When interstitial C at the coherent interface of C54 TiSi2(001) with O-terminated α-quartz SiO2(0001) (one solute atom per 0.59 nm², matched at 1:1 surface cells, rotated by 0.1°, SiO2 strained by -2.9% and -3.4%, with a the shortest axis and c the longest) is calculated with RPBE (remark: not checked against measurements; an idealized interface, with no sites tried inside the SiO2), the interstitial segregation energy from bulk TiSi2 at the lowest-energy segregation site (negative if exothermic) is -1.77 eV.